At the r2SCAN+U level, Li1 O4 V2 [Imma] shows a largest atomic moment of 1.42 μB, a magnetisation of 0.00 T and a lead of parallel spins over the best other order of -3 meV per magnetic atom.
According to r2SCAN+U fit to orders, Monte Carlo, Cl6 Re1 V1 [P312] has a Néel temperature by the fit to orders of 101 K.
According to HSE, Cs$_2$CdI$_4$ (cesium tetraiodocadmate) [Cmc2$_1$] has a calculated least direct gap of 4.05 eV.
At the r²SCAN level, ZnAl2S4 [I-4] shows a formation energy of -1.20 eV/atom.
According to r2SCAN+rVV10, Br3 Rb1 Ti1 [P6$_3$/mmc] has a volume of 29.9 Å³/atom.
At the r²SCAN level, LaGdAu [Amm2] shows a shear modulus of 10 GPa and a Young's modulus of 29 GPa.
According to r2SCAN+rVV10, TlTaSe2 [P-6m2] has a volume of 24.5 Å³/atom.
At the PBEsol+DMFT at 600 K, paramagnetic level, KCuF$_3$ (potassium copper trifluoride) [P4/mbm] shows a largest instantaneous local moment along one axis by DMFT of 0.98 μB and a paramagnet's largest lasting local moment along one axis by DMFT of 1.0 μB.